Computed values

| compound | space group | case | method | remark | result |
|---|---|---|---|---|---|
| Mo2C (molybdenum hemicarbide) | Pbcn, No. 60 | cleavage along the (100) plane, ζ-Fe2N type, a < c < b, in-plane cut sharing one layer's atoms between the two slabs, C/C terminations | r2SCAN+rVV10 on r2SCAN geometries | not checked against measurements | relaxed work of separation W_sep in the 1×1 surface cell (both surfaces combined) 6.91 J/m2 |
| addition Mo((CH3)3CN)2(N(CH3)2)2(g) + SiH4(g) → Mo((CH3)3CNH)((CH3)3CN)(N(CH3)2)2(SiH3)(g) | - | - | r2SCAN-D4//ωB97X-D3(BJ) | not checked against measurements | H(TS) − H(separated reactants) at 298 K on the singlet (S = 0) surface 154.6 kJ mol⁻¹ |
| a-In–Ga–Zn–O with cation ratio In:Ga:Zn = 2:1:3 | - | O atom (bonded to 2 In and 1 Zn; 3.81 Å from the defect) at an O vacancy holding one H (charge +1; as H on metal; the missing O was bonded to 4 In; nearest metals In at 2.1 Å, In at 2.2 Å, In at 2.4 Å, In at 2.7 Å and Zn at 3.0 Å) | HSE06 on r2SCAN geometries | such values missed their lab check; a learned potential made the glass | electric quadrupole coupling constant C_Q of the O-17 nucleus 4.85 MHz |
| Ta2AlC | P6_3/mmc, No. 194 | bound Cl–vacancy pair, with the vacancy on the Ta site, | r2SCAN+rVV10 on rescaled r2SCAN geometries | not checked against measurements | log10 of the vacancy concentration per host atom required to trap 50% of the Cl at 100 °C -23.3; log10 of the vacancy concentration per host atom required to trap 50% of the Cl at 400 °C -13.3; log10 of the vacancy concentration per host atom required to trap 50% of the Cl at 800 °C -8.7 |
| otherwise clean GaAs(110) | - | reaction PH3(g) + Cl* → PH2* + HCl(g) (exchange with a surface group; the molecule's H atom bonds to the surface group's Cl atom, and the rest of the molecule stays on the surface) at a surface Ga atom, a neighbouring As bears H, 1.35 nm² cell | RPBE//r2SCAN+rVV10 | not checked against measurements | binding energy before reaction (negative if bound) -0.34 eV; overall reaction energy, from separated reactants to separated products 1.03 eV; reaction energy from separated reactants to adsorbed products, before desorption 0.97 eV; desorption energy of the gaseous product 0.06 eV |
| single W adatom on one layer of pseudomorphic Mo on Ta(110) | - | - | transition-state theory on PBEsol with r2SCAN+rVV10's prefactor | not checked against measurements; the added element's arrangement is assumed; the prefactor is assumed, and may be tenfold off | site-exchange rate per path with a top-layer atom, 25 °C 1.2e-06 s⁻¹; site-exchange rate per path with a top-layer atom, 100 °C 0.0047 s⁻¹; site-exchange rate per path with a top-layer atom, 250 °C 57 s⁻¹; site-exchange rate per path with a top-layer atom, 400 °C 10000 s⁻¹ |
| reactant complex of the gas-phase ligand exchange TaCp(CO)4 + Al(CH3)3 → Ta(CH3)(CO)4 + Al(CH3)2Cp | - | spin singlet | ωB97X-D3(BJ) | - | ΔS(298 K, 1 bar) relative to separated reactants -175.3 J/(mol K); O–Al distance for the extra bond between the two reactants 2.18 Å; Mayer bond index of the additional O–Al bond joining the two reactants 0.28; Hirshfeld fragment charge (first reactant) 0.23 e |
| AuAl2 | Fm-3m | Fe migration by the vacancy mechanism, on Al's site, paired with a vacancy of Al | optB86b-vdW on r2SCAN geometries | not checked against measurements | vacancy–solute binding energy, positive for attraction 0.25 eV |
| OH/NH-terminated β-Si3N4(0001) (6.0 OH nm⁻², 6.0 NH nm⁻²) | - | band of the Si-O stretch of OH bonded to Si (3 modes per cell) at the reacting site before the step O-H* + HfCl4 → O-HfCl3* + HCl, simulation cell of 1.5 nm² | HSE06-D3(BJ) | not checked against measurements | absolute IR intensity A per cell (E-field perpendicular to the surface) 100 km/mol |
| MoP | P-6m2 | Ni migration by the interstitial mechanism | PBEsol on r2SCAN geometries | not checked against measurements | energy barrier for migration parallel to [001] 2.03 eV; upper bound on the barrier to 3D long-range migration, E_m 3.30 eV; formation energy of the highest transition state for Ni migration, referenced to bulk Ni 4.08 eV |
| Si4O5N2 on (001) silicon | - | interstitial H (charge +1; 0.1 Å into the Si from the interface; nearest its centre are H at 0.0 Å, Si at 1.5 Å and O at 2.3 Å) in a stack | PBEsol on HSE06 geometries | atoms' shifts narrowly missed their lab check; one small model of the interface; includes a wider rearrangement of the stack; atoms move off their sites | defect-induced initial-state O 1s core-level shift for one atom 3.3 Å from the defect center 0.37 eV; defect-induced initial-state O 1s core-level shift for one atom 3.4 Å from the defect center 0.20 eV; defect-induced initial-state N 1s core-level shift for one atom 3.7 Å from the defect center 0.24 eV; defect-induced initial-state Si 2p core-level shift for one atom 3.8 Å from the defect center 0.38 eV |
| Al(N(CH3)2)3 adsorbed on Al-terminated RuAl(100) precovered with 11.2 F per nm² | - | 1.61 nm² cell | RPBE//rev-vdW-DF2 | the same calculation in rev-vdW-DF2 missed its lab check on clean surfaces; the layer rearranges into a higher form than its reference, and a lower one may exist; the search may have missed a lower arrangement of the layer; it binds differently on the clean surface | coverage-induced change in adsorption energy from the clean surface (positive if weaker) 0.53 eV |
| glassy GeS2 | - | reaction Ge-S + HCl → Ge-Cl + H-S of one molecule with one Ge-S bond, site selected as typical, Ge–S distance 2.27 Å, first shell of 4 S for the attacked Ge and 2 Ge for the leaving S, Ge–S–Ge = 82° | transition-state theory on r2SCAN+rVV10 | not checked against measurements; a learned potential made the glass; a higher saddle may lie on the way; no tunnelling or back reaction | lg A at 900 °C (prefactor A in s⁻¹, incl. ZPVE contribution) 12.4 |
| V_S–2F complex near the a-HfO2/monolayer WS2 interface | - | defect depth 1.5 Å from interface 1, host monolayer WS2 | r2SCAN+rVV10 | one site in one model; includes a wider rearrangement of the stack; the same calculation in HSE06 missed its lab check | thermodynamic charge transition level ε(0/-1) relative to the valence band maximum of monolayer WS2 1.25 eV; thermodynamic charge transition level ε(-1/-2) relative to the valence band maximum of monolayer WS2 1.69 eV |
| N_O substitutional defect near the SiO2/GaN interface, polar-face model | - | depth 1.3 Å in a-SiO2 from interface 1 with the Ga face (0001) of GaN, site with 1 Ga and 1 Si neighbours | HSE06 hybrid DFT | one site in one model; a metastable level; includes a wider rearrangement of the stack; not converged with the cell's size; this method missed its lab check | trap energy E_T − E_V for the +3/+2 transition, with respect to the GaN valence band 1.56 eV; trap depth below the GaN conduction band edge, +3/+2 transition 1.65 eV; thermodynamic transition level ε(+3/+2) relative to the valence band maximum of amorphous SiO2 2.60 eV; trap depth below the conduction band of amorphous SiO2, +3/+2 transition 4.87 eV |
| Ni3Si (trinickel silicide) | Pm-3m, No. 221 | Ca_{Ni}, chemical-potential range limited by precipitation of the pure elements or by vacancies forming spontaneously, without other compounds as competing phases | RPBE on r2SCAN geometries | not checked against measurements | heat of solution of bulk calcium at the Ni-rich limit 2.87 eV; heat of solution of bulk calcium at the Si-rich limit 2.30 eV |
| oxygen vacancy with an added sulfur atom near the interface of amorphous SiO2 deposited on monolayer MoS2 | - | 1.8 Å into the a-SiO2 from interface 1 | HSE06+D3(BJ) | one site in one model; not checked against measurements | passivation reaction energy (negative if exothermic) exchanging atoms with orthorhombic S8 (Fermi level at mid-gap of monolayer MoS2) -2.72 eV; passivation reaction energy (negative if exothermic) from H2S, releasing H2 (Fermi level at mid-gap of monolayer MoS2) -2.51 eV |
| bixbyite diindium trioxide | - | Si_{In}-Mg_{In}, charge 0, C1 symmetry, atom: the defect's Mg, with 5 O as neighbours | r2SCAN meta-GGA | the structure may be metastable in r2SCAN; further local modes may be missing | largest eigenvalue of the on-site force-constant matrix (all other atoms held fixed) 10.1 eV/Å²; second-largest eigenvalue of the single-atom Hessian (all other atoms frozen) 7.85 eV/Å²; lowest eigenvalue of the single-atom Hessian (all other atoms frozen) 5.68 eV/Å² |
| Ru substituting for Ni at the (011) twin boundary in MnP-type NiSi | - | 3.01 solute atoms per nm² | LAK + Landauer transport | the same calculation in r2SCAN missed its lab check on pure metals' clean boundaries; may not be converged | RA_doped − RA_clean 0.44 fΩ m²; resistance-area product 2.32 fΩ m²; mean electron reflection probability 56.5 %; Landauer conductance per unit area 0.2436 ×10¹⁵ S/m² |
| wurtzite ZnO | P63mc | K on Zn's site, charge -1, no free-carrier scattering, 1e20 defects/cm³, averaged over directions | PBEsol (partly with r2SCAN force constants) + T-matrix and Boltzmann transport | the same calculation in r2SCAN missed its lab check on dopants that give free carriers; the defect's scattering is probably a little low | phonon thermal conductivity at 300 K with mean free paths limited to 20 nm by boundary scattering 8.60 W/m-K; phonon thermal conductivity at 300 K with mean free paths limited to 100 nm by boundary scattering 14.9 W/m-K; phonon thermal conductivity at 300 K with mean free paths limited to 1000 nm by boundary scattering 22.0 W/m-K |
| amorphous Ga-Zn oxide (Ga:Zn = 1:2) | - | O atom (bonded to 1 Ga and 3 Zn; 3.96 Å from the defect) at interstitial H (charge +1; as a hydroxyl; nearest metals Ga at 2.4 Å, Zn at 2.4 Å, Zn at 2.5 Å, Zn at 2.9 Å and Zn at 3.0 Å) | HSE06 on r2SCAN geometries | such values missed their lab check; a learned potential made the glass; includes a lasting rearrangement of the glass; the sign means little, as η is near 1 | electric quadrupole coupling constant C_Q of the O-17 nucleus 2.76 MHz |
| bare, unpassivated (101) surface of the anatase polymorph of TiO2 | - | F atom (in C4F6; bonded to C; F-C 1.34 Å; one of 3 alike) of reacted hexafluorobutadiene (rearranged), adsorbed at a surface density of 0.86 × 10¹⁴ per cm² | r2SCAN ΔSCF on r2SCAN+rVV10 geometries | not checked against measurements; other products may be lower | ΔBE F 1s vs. gaseous C4F6 reference (F bonded to C, r(F–C) 1.31 Å) -1.29 eV; initial-state part of the F 1s shift (relative to F bonded to C in gaseous C4F6, F-C 1.31 Å) -0.38 eV; final-state (screening) part of the F 1s shift (relative to F bonded to C in gaseous C4F6, F-C 1.31 Å) -0.91 eV |
| amorphous Si2N2O surface with 1.7 NH2/nm², 3.4 OH/nm² and 3.4 NH/nm² | - | etch step (*N)(*O)2SiF + HCl(g) → (*N)(*O)SiClF + *OH (HCl breaking the Si-O back bond), at the reacting Si, whose initial neighbours F, O, O and N sit at 1.59, 1.62, 1.62 and 1.70 Å, with cleavage of the 1.62 Å bond, lateral cell area 1.18 nm² | r2SCAN+rVV10 | not checked against measurements; its edge-sharing tetrahedra may be unusually reactive; one patch of a glass that a learned potential made; one site of one small amorphous model; the surface is metastable, as it has a lower form | ΔE (separated reactants → product) 0.14 eV |
| SiH2I2* → SiHI2* + H* on F-precovered, Si-terminated TaSi2(10-12) (15.7 F/nm²) | - | A = 1.53 nm² | RPBE//rev-vdW-DF2 | the layer has a lower arrangement that the search missed; the surface itself rearranges; the layer rearranges into a lower form than its reference; the search may have missed a lower arrangement of the layer; may include a further rebuilding of the surface; it binds differently on the clean surface; the clean surface's value is doubtful | change in apparent activation energy relative to the clean surface, both measured from the gas phase 1.91 eV |
| H occupying an interstitial site under the Si-terminated (10-11) surface of hex-MoSi2 | - | H coverage 9.8 atoms/nm² (7 per cell), most weakly bound atom at its most stable site 2.15–4.3 Å below the surface, the rest staying adsorbed | rev-vdW-DF2 | - | height h of H above the top atoms of the bare surface -4.27 Å; minimum H–Si interatomic distance 1.81 Å; minimum H–Mo interatomic distance 1.85 Å; shortest distance from this hydrogen atom to another hydrogen atom of the layer 5.22 Å; net Bader charge of H -0.50 e |
| rutile tin(IV) oxide | - | Sc_{Sn}, total magnetic moment 1 μB for q = 0 and 0 μB for q = -1 | HISS + one-dimensional multiphonon theory with HSE06 coupling | the carrier changes its orbital on the way; other routes probably dominate; such values missed their lab check badly, and real capture can be far faster | direct MPE electron capture cross section at 300 K (initial charge 0) 7.6e-24 cm² |
| amorphous GaZnO_x (Ga/Zn = 5/1) | - | Ga atom (with a share of the trapped electrons; neighbours O at 1.86, 1.97 and 1.98 Å; nearest metal Ga at 2.51 Å; 1.26 Å from the defect) at an O vacancy (charge 0; the missing O was bonded to 3 Ga; nearest metals Ga at 1.3 Å, Ga at 1.4 Å, Ga at 3.0 Å, Ga at 3.2 Å and Ga at 3.5 Å) | HSE06 on r2SCAN geometries | such values missed their lab check; a learned potential made the glass; includes a lasting rearrangement of the glass | ⁷¹Ga quadrupole coupling C_Q (eQV_zz/h) 31.2 MHz; electric-field-gradient (EFG) asymmetry η 0.63 |
| isolated Al2O3(001) slab of 6 cation layers built from the θ phase (C2/m) | - | indexed with a = 11.8 Å, b = 2.9 Å, c = 5.6 Å, (2×1) slab, each surface with 2 adsorbed HF per 34 Å² | PBEsol on r2SCAN+rVV10 geometries | not checked against measurements | total-energy change on adsorption per HF added to the pristine slab (negative if stabilizing) -2.800 eV |
| the aqueous equilibrium [Sb(H3SiO4)(OH)2] + H4SiO4 ⇌ [Sb(H3SiO4)2(OH)(H2O)] | - | ligand, in any protonation state: silicate | r2SCAN-D4/SMD//B3LYP-D4 with no outer waters | not checked against measurements, and ωB97M-V/SMD's mean absolute error on binding constants is 9.3 log units | logarithm of the equilibrium constant (log_10 K) at 25 °C -0.3 |
| Nb4N3 | I4/mmm, No. 139 | Sn diffusion by exchange with a vacancy, substitutional on the Nb site, paired with a Nb vacancy, chemical potentials limited by the elemental phases or spontaneous vacancy formation, competing compounds neglected | PBEsol on r2SCAN geometries | the same calculation in r2SCAN missed its lab check; diffusion in real samples may be far faster | Q with thermal equilibrium vacancies (Nb-rich limit) 5.16 eV; Q with thermal equilibrium vacancies (N-rich limit) 3.12 eV |
| ordered Mg0.25Zn0.75Se | P-43m, No. 215 | Er_{Zn}, atomically ordered alloy | DD-RSH-CAM + a hydrogenic model with r2SCAN's band mass | this method missed its lab check; 4f levels left out | (+1/0) donor level above the valence band 3.34 eV; (+1/0) donor level below the conduction band 0.03 eV |
| one NH3 molecule on a suspended h-BN monolayer with an H-passivated 13-atom hole (three rings sharing one B), one H on each of its 9 rim atoms | - | - | rev-vdW-DF2 on r2SCAN+rVV10 geometries | r2SCAN+rVV10 missed its lab check on the few such cases measured; partly strain, at r2SCAN+rVV10's lattice constant | diffusion barrier through the sheet, starting from the physisorption site 0.048 eV |